Computed values

## InGaZnO₄ in the amorphous state, O atom (bonded to 2 In and 1 Ga; to 3 In and 1 Ga without the defect; 2.24 Å from the defect) at an O vacancy (charge +2; the missing O was bonded to 3 In and 1 Ga; nearest metals In at 2.1 Å, Ga at 2.3 Å, In at 2.5 Å, In at 3.0 Å and Ga at 3.3 Å)
LAK on r2SCAN geometries results
remark: such values missed their lab check; a learned potential made the glass; includes a lasting rearrangement of the glass
quadrupole coupling C_Q of ¹⁷O: 5.81 MHz